Simulation summary

With PBE+D3(BJ), we obtain for a 2D form of Ta2PdSe6 [C2/m] (layer count 1) a mean distance to the closest neighbouring atom of 2.534 angstrom, a vertical height h between the lowest and highest atoms of 3.942 angstrom, a lattice parameter a of 3.355 angstrom and a lattice parameter b of 18.82 angstrom.
With GGA-PBE, we obtain for the (010) surface of Sn2Si3CGe4 [Imm2] (6.0 Å film) a mean distance to the closest neighbouring atom of 2.372 angstrom, a film thickness t from the outermost nuclear positions of 4.836 angstrom and a shortest interatomic distance of 1.962 angstrom.
Calculations on the (111) facet of cuprite (cuprous oxide) (film 10.0 angstroms in thickness) with GGA-PBE yield a mean distance to the closest neighbouring atom of 1.859 angstrom, a film thickness t from the outermost nuclear positions of 8.791 angstrom and a shortest interatomic distance of 1.832 angstrom.
With GGA-PBEsol, we obtain for Ta2VW3(010) [Cmmm] (film 9.0 angstroms in thickness) a mean distance to the closest neighbouring atom of 2.674 angstrom, a film thickness t from the outermost nuclear positions of 6.882 angstrom and a shortest interatomic distance of 2.595 angstrom.